Simulation summary

crystal	space group	case	functional	theoretical electronic band gap [eV]
V$_2$In	I4/mmm	-1.5% [001] uniaxial strain	TM	0.0
HfTe$_2$ (hafnium ditelluride)	C2/m	-	MS1	0.0
SrLa	P4/nmm	-	HSE06	0.0
K$_3$NaC$_4$N$_4$	Fmm2	-	DD-r2SCANH	10.0
B11 TiAg	P4/nmm	+2.4% strain along the [110] axis, no transverse cell relaxation	HSE06	0.0
ZrSn$_2$O$_6$	P$\bar{3}$1m	-	evGW0@PBEsol	5.0
Hf$_3$ZrSe$_8$	P$\bar{3}$m1	-	rVV10	0.3
VPbO$_2$	R$\bar{3}$m	+3% strain along the [1$\bar{1}$00] axis, no transverse cell relaxation	HSE06	0.0